Q: What does PBEsol give for ordered Ni₂Ge₀.₅Si₀.₅ [#123]?
A: The volume is 12.6 Å^3/atom.

Task: estimate the PET-OMat-S+D3(BJ) (machine-learned potential) result for K₂NaAg₃Sb₂ [#166].
Answer: volume 28.4 Å^3/atom

Task: estimate the PBEsol result for BeZn₃S₃Te [#156].
Answer: volume 20.0 Å^3/atom

Q: What does revTPSS give for HfCu₄Al [#216]?
A: The volume is 13.4 Å^3/atom.